First-principles data

crystal & space group & case & method & remark & substitution energy E_sub [eV] \\
\hline
Sr3CaFe4O12 & Amm2 & Ba substituting for Sr (site 3 of 3), 1 in 6 & r²SCAN & doubtful: it includes the strain energy of another functional's geometry & 0.55 \\